Calculated properties

TaNb8Te (space group P21/c) | r²SCAN | calculated density 8.64 g/cc | ΔE vs. competing phases 52 meV/atom | cohesive energy 6.22 eV atom⁻¹ | electronic density of states at the Fermi level N(EF) 1.11 per eV per atom